{"formula": "non-crystalline SiO2 of normal mass density from a bond-switching simulation", "case": "one Kr atom, at one cell's bottleneck, in a ring of 10 Si and 10 O atoms, centred 2.59 Å from the nearest atom of the undisturbed glass, closest contact Kr to O 2.85 Å", "xc": "PBE0-D3(BJ) on r²SCAN+rVV10 geometries", "remark": "the same calculation in r2SCAN+rVV10 missed its lab check on average over such films; the glass is a bond-switching model", "permeation energy barrier ΔE_perm (top of the easiest pathway through the glass, with the free gas as zero) [eV]": 0.71, "overall diffusion barrier along the optimal minimum-energy path (MEP) through the glass, referenced to the lowest-energy site [eV]": 0.99}